Formula	Symmetry	Case	Method	Remark	Result
p(2×1)-O/Mo(110) (0.5 ML, threefold hollow)	-	O atom (in Cl3MoO; bonded to Mo) of reacted MoOCl4 (split into Cl3MoO (on Mo and O) and Cl (on Mo)), θ = 0.89 nm⁻²	r2SCAN ΔSCF on r2SCAN+rVV10 geometries	not checked against measurements; other products may be lower	core-level O 1s binding-energy shift (relative to O bonded to Mo in gaseous MoOCl4, after adding the adsorbate-free surface's work function) -3.61 eV; initial-state part of the O 1s shift (relative to O bonded to Mo in gaseous MoOCl4, after adding the adsorbate-free surface's work function) -1.19 eV; final-state (screening) part of the O 1s shift (relative to O bonded to Mo in gaseous MoOCl4, after adding the adsorbate-free surface's work function) -2.42 eV
a-SiO2 surface at a coverage of 4.1 OH/nm²	-	cell's unreacted O-H bonds (2, held in place) around the step O-H* + O-SiMe2(NMe2)* → (O)2SiMe2* + HNMe2 (earlier: SiMe2(NMe2)2 binds at O-H and loses NMe2 as HNMe2), A_cell = 1.5 nm²	PBEsol Born charges	not checked against measurements; one small patch, and a learned potential made the glass; rough, from few k-points	summed infrared intensity of their stretches (before the step, field normal to the surface) 14 km/mol
gas-phase dissociation InMe(NEtMe)⁻ → InMe⁻ + NEtMe	-	-	ωB97M-V//ωB97X-D3(BJ)	not checked against measurements	dissociation energy at 0 K 2.52 eV
monoclinic hafnia	P21/c, monoclinic	P(O), at the O site with 3 Hf neighbors (average distance 2.08 Å), spin moment 0 μB in the +5 charge state and 1 μB in the +4 charge state, with the +4 charge state in a metastable structure	r²SCAN	it has rearranged away from the named sites; one charge is never the lowest (negative U); this method missed its lab check	transition level above valence band (+5/+4) 2.14 eV; transition level below conduction band (+5/+4) 2.44 eV
amorphous Si3N4 with 4.3×10¹⁴ cm⁻² NH2 and 4.3×10¹⁴ cm⁻² NH	-	reaction N-H* + Ru(EtCp)2 → N-Ru(EtCp)* + EtCpH (Ru(EtCp)2 = bis(ethylcyclopentadienyl)ruthenium), slab cell with a surface area of 1.16 nm²	rev-vdW-DF2//r2SCAN+rVV10	r2SCAN+rVV10 missed its lab check on barriers; a higher saddle may lie on the way; a lower path may exist; crowded by its periodic images; its edge-sharing tetrahedra may be unusually reactive; one patch of a glass that a learned potential made; the slab has a lower form	activation barrier (from the adsorbed state) 2.42 eV
a-InGaZnO4 obtained at a quenching rate of 270 K ps⁻¹	-	O atom (neighbours Zn at 1.91 Å (which has 3 O), Zn at 1.93 Å (4 O), Zn at 2.07 Å (4 O), In at 2.24 Å (5 O); 2.67 Å from the defect) at an O vacancy (charge +1; the missing O was bonded to 2 In, 1 Ga and 1 Zn; nearest metals Ga at 1.9 Å, Zn at 2.0 Å, In at 2.2 Å, In at 2.3 Å and In at 3.7 Å)	r²SCAN	not checked against measurements; a learned potential made the glass; it may ionize in a larger cell; this form is never the stable one in HSE06	isotropic ¹⁷O hyperfine coupling -62.6 MHz; principal ¹⁷O hyperfine value (smallest in size) -57.7 MHz; principal ¹⁷O hyperfine value (middle in size) -58.1 MHz; principal ¹⁷O hyperfine value (largest in size) -72.1 MHz
the aqueous cleavage of the Si-H bond of SiH(SiH3)2-H (a cluster model of silicon) by HF2⁻	-	2 further explicit waters, etchant at 1 mol/L, associative path	PBE0-D3(BJ)/SMD//B3LYP-D4	this method missed its lab check	Gibbs energy of the reactant complex relative to the separated reactants (25 °C) 29.7 kJ/mol; Gibbs energy of the first transition state relative to the separated reactants (Si-F forms, 25 °C) 74.5 kJ/mol; Gibbs energy of the intermediate relative to the separated reactants (adduct, 25 °C) 68.0 kJ/mol; Gibbs energy of the second transition state relative to the separated reactants (Si-H breaks and H transfer, 25 °C) 78.4 kJ/mol; Gibbs energy of the product complex relative to the separated reactants (25 °C) -27.9 kJ/mol
Cu(100) under 1.5% of biaxial tension	-	-	RPBE	-	work function 4.29 eV